Computed values

Q: What does r²SCAN+rVV10 give for C34H28Cl4Cu2N2O8 (P-1)?
A: The mean atoms-in-molecules (AIM) charge on N is -1.30 e, the mean atoms-in-molecules (AIM) charge on H is 0.08 e, the mean atoms-in-molecules (AIM) charge on Cu is 1.20 e, the mean atoms-in-molecules (AIM) charge on C is 0.25 e, the mean atoms-in-molecules (AIM) charge on O is -1.21 e and the mean atoms-in-molecules (AIM) charge on Cl is -0.24 e.

Q: What does r²SCAN give for Ba2YPd4Sn3 (P-4m2)?
A: The minimum Pd–Sn interatomic distance is 2.70 Å, the minimum Y–Pd interatomic distance is 2.86 Å and the minimum Ba–Pd interatomic distance is 3.54 Å.

Task: estimate the HSE06 result for Cu2SnSeS2 (Cmc21).
Answer: theoretical energy band gap 0.6 eV

Q: What does r²SCAN give for EuZnPH (P63mc)?
A: The mean atoms-in-molecules (AIM) charge on Eu is 1.41 e, the mean atoms-in-molecules (AIM) charge on Zn is 0.55 e, the mean atoms-in-molecules (AIM) charge on P is -1.37 e and the mean atoms-in-molecules (AIM) charge on H is -0.59 e.

Q: What does r²SCAN + spin-orbit coupling give for TiCl4 (P21/c)?
A: The spin-splitting energy ΔE (VB) is 0.00 meV, the linear spin-splitting coefficient for holes is 0.00 eV Å, the spin-orbit-induced spin splitting in the conduction band is 0.00 meV and the spin-splitting strength α in the conduction band is 0.00 eV Å.

Q: What does r²SCAN give for Ni2HfGa (P63/mmc)?
A: The CIE 1976 lightness is 70, the redness (a*) is -2, the CIELAB b* is -3 and the C* (CIELAB color) is 3.

Q: What does r²SCAN give for Sc3MnGa3 (C2/m)?
A: The magnetic moment per atom is 0.4 μB/atom.

Task: estimate the r²SCAN result for CaCu2In3 (P6/mmm).
Answer: ρλ figure of merit along the worst transport axis 15.7 ×10⁻¹⁶ Ω m²

Task: estimate the r²SCAN result for SrMg3Ni (Pm-3m).
Answer: ω_p 4.05 eV, Fermi velocity v_F (rms) 5.64 ×10⁵ m/s and product of electrical resistivity ρ and carrier mean free path λ 18.0 ×10⁻¹⁶ Ω m²

Task: estimate the HSE06 result for SrSnBr4 (C2/m).
Answer: theoretical E_g (direct) 3.36 eV, theoretical SOC-corrected band gap 3.11 eV and theoretical smallest direct gap including spin–orbit coupling (SOC) 3.29 eV

Q: What does HSE06 give for SrMgSF2 (P4mm)?
A: The theoretical E_g (direct) is 4.56 eV and the theoretical SOC-corrected band gap is 4.52 eV.

Task: estimate the HSE06 result for Ag3F4 (I4/mmm).
Answer: theoretical energy band gap 0.0 eV

Q: What does r²SCAN give for the Mössbauer hyperfine parameters of 121Sb in trirutile CoSb2O6?
A: The antimony isomer shift referenced to InSb is 7.95 mm/s, the antimony nuclear quadrupole coupling e²Qq is 1.77 mm/s, the antimony electric field gradient (V_zz) is -4.04 ×10²¹ V/m² and the antimony electric field gradient (EFG) asymmetry parameter is 0.43.

Task: estimate the r²SCAN result for HfZrZn2 (Fm-3m).
Answer: ω_p 2.27 eV, Fermi velocity v_F (rms) 4.47 ×10⁵ m/s and product of electrical resistivity ρ and carrier mean free path λ 43.9 ×10⁻¹⁶ Ω m²

Q: What does r²SCAN+U give for orthorhombic LuFeO3 (Pnma)?
A: The first-order pressure coefficient of the electronic gap is -1.9 meV/GPa, the theoretical ∂E_g/∂(ln V) is 0.36 eV, the theoretical logarithmic volume derivative of the minimum direct bandgap is 0.36 eV, the volume dependence of the magnetic moment, ∂ln m/∂ln V is 0.12 and the bulk modulus is 196 GPa.

Q: What does r²SCAN give for Ni3Bi4 (C2/m)?
A: The minimum Ni–Bi interatomic distance is 2.63 Å and the closest Ni–Ni contact distance is 2.65 Å.